formula  space group  case  method  result
Ti5Nb4Al intermetallic  P4/mmm  constrained to the Ti5W4Al lattice  DFT-PBEsol  calculated VBM–CBM gap 0.00 eV
BaRuGeO6  P312  -  PBEsol+SOC  density of states N(E) averaged over approximately EF ± 0.2 eV 0.548 states/eV per atom; highest spin moment of any atom 0.990 Bohr magnetons; maximum absolute local orbital moment 0.089 Bohr magnetons